{"formula": "triclinic V2MoSe6", "sg": "#2", "case": "ordered variant in C2/m", "xc": "rVV10", "DOS within ~0.4 eV of EF [states/eV per atom]": 0.492}
{"formula": "monoclinic Ga2Al6P6BiSb", "sg": "#8", "case": "under an applied pressure of 1.5 GPa", "xc": "TM", "remark": "doubtful: the average over energy may be far from the value at the Fermi level itself, and can even change the other way", "DOS within ~0.4 eV of EF [states/eV per atom]": 0.104}
{"formula": "Sr2CaMgCu4Sb4", "sg": "C2/m", "xc": "HSE", "DOS within ~0.4 eV of EF [states/eV per atom]": 0.053}
{"formula": "orthorhombic ordered MnGa0.25Al0.75", "sg": "#47", "case": "treated as non-magnetic", "xc": "r²SCAN", "DOS within ~0.4 eV of EF [states/eV per atom]": 1.755, "ΔE vs. FM start [meV per Mn atom]": 984.1}
{"formula": "Pd4In3Sn3", "sg": "P2/m", "xc": "r²SCAN", "DOS within ~0.4 eV of EF [states/eV per atom]": 0.359, "total-energy difference E − E(ordered P2/c) [meV atom⁻¹]": -2.172}
{"formula": "WPt3Se8", "sg": "C2/m", "xc": "r²SCAN+rVV10", "DOS within ~0.4 eV of EF [states/eV per atom]": 0.345}
{"formula": "orthorhombic MgLi5Mn3Ni3", "sg": "#44", "xc": "GGA-PBEsol", "DOS within ~0.4 eV of EF [states/eV per atom]": 0.593, "spin polarization around the Fermi energy [%]": -44.88, "highest spin moment of any atom [μ_B]": 3.759}
{"formula": "triclinic MnCoPd2Ni8", "sg": "#2", "case": "(001) biaxial strain, ε = +0.8%", "xc": "GGA-PBEsol", "DOS within ~0.4 eV of EF [states/eV per atom]": 1.349, "spin polarization around the Fermi energy [%]": -49.80, "highest spin moment of any atom [μ_B]": 3.310, "E_strained − E_unstrained [meV atom⁻¹]": 1.780, "average in-plane stress (tensile positive) [GPa]": 3.040}
{"formula": "TiMoSiC3", "sg": "P3m1", "xc": "GGA-PBEsol", "DOS within ~0.4 eV of EF [states/eV per atom]": 0.215}
{"formula": "monoclinic ordered YSi1.25Ge0.75", "sg": "#5", "case": "at the lattice parameters of Y4Sn3Si5", "xc": "LDA", "DOS within ~0.4 eV of EF [states/eV per atom]": 0.435}
{"formula": "orthorhombic NiGe2 (nickel digermanide)", "sg": "#64", "case": "(010) biaxial strain, ε = +2%", "xc": "v2-sregTM", "DOS within ~0.4 eV of EF [states/eV per atom]": 0.384}
{"formula": "monoclinic Sr4Mg4Ga3Sn", "sg": "#6", "xc": "GGA-PBEsol", "DOS within ~0.4 eV of EF [states/eV per atom]": 0.613}